Simulation summary

Crystal  Case  Functional  Remark  Segregation energy at the preferred site with respect to the substitutional position in bulk Mo (negative = exothermic) [eV]
Cr at the Σ5 (001) twist boundary in body-centred cubic Mo  1 solute atom per 0.99 nm²  RPBE  the same calculation in r2SCAN missed its lab check  -0.37